monoclinic Se$_{5}$Sn (space group No. 12) | r²SCAN+rVV10 | gap slope with pressure -122 meV/GPa | calculated gap slope with log volume 3.37 eV | calculated least direct gap slope with log volume 1.37 eV | hydrostatic bulk modulus 27.6 GPa